Simulation summary

formula; symmetry; system; theory; remark; cell volume per atom [Å³ per atom]
tetragonal In5N4Sb; I-4; -; PBEsol; -; 18
tetragonal Co2Ni2GeTi; P4mm; -; r2SCAN; doubtful: it relaxed to a cell whose proportions differ from the given one's by over 8%; 12
AlPbO3; P-31m; -0.5% uniaxial strain along [11-20]; PET-OMat-S (machine-learned potential); -; 16
SrCu2Si; P63/mmc; -; PET-MAD-S 1.6 (machine-learned potential); -; 20
orthorhombic HgMg3SeTe3; Amm2; -; r2SCAN; -; 32
orthorhombic LaHfGe; Fmmm; -; MACE-MPA-0 (machine-learned potential); -; 25
orthorhombic CaLaIn4; Imm2; -; r2SCAN+D3(BJ)-ATM; -; 27
Ba2Ge3Sn; Pmm2; -; PBEsol+D3(BJ); -; 28
NbVO5; P21/m; -; CHGNet 0.3.0+D3(BJ) (machine-learned potential); -; 12
tetragonal Hg2ZnSe2Te; I-4m2; -; LDA; -; 27
cubic RhRu; Pm-3m; -; HSE06; doubtful; 15
trigonal InGaBP3; P3m1; -; PBEsol; -; 19
monoclinic Li2HgSnSeTe3; Cm; +2.4% uniaxial strain along [010]; LDA; -; 29
monoclinic MgGeAs2O8; C2/m; -; HSE06; -; 11
tetragonal Ti3WIn2; P4/mmm; -; r2SCAN; -; 18
AlSF; P3m1; -; HSE06+D3; -; 19
RbZnAs; P4/nmm; -; PBEsol; -; 25
In3Al2Ga2SbAs6; Cm; -; HSE06; -; 26
rhombohedral AuAlF6; R-3; -; r2SCAN+D3(BJ)-ATM; -; 12
orthorhombic Ba2PdO4; Cmmm; -; SCAN+rVV10; -; 19
hexagonal BaHSBr; P63mc; -; PBEsol; -; 28
hexagonal RbBaBi; P63/mmc; -; MACE-MPA-0 (machine-learned potential); -; 43
orthorhombic PdAu3; Imm2; -; r2SCAN; -; 17
trigonal CMo2; P-3m1; -; r2SCAN; -; 12
cubic LiZrRhGe; F-43m; -; r2SCAN; -; 15
LaIr2Ga2; I4/mmm; -; AM05+U; -; 18
hexagonal V2InN; P63/mmc; -; OFR2; -; 13
CsRbSe; F-43m; -; PET-MAD-S 1.6 (machine-learned potential); -; 47
hexagonal Zr3RhCu2Al3; P-62m; -; LDA; -; 16
tetragonal Mg4ZrAg; P4/mmm; -; SCAN; -; 21
trigonal TiPtSSe3; P3m1; -; rVV10; -; 22
hexagonal Sc3AlO; P63/mmc; -; r2SCAN; -; 17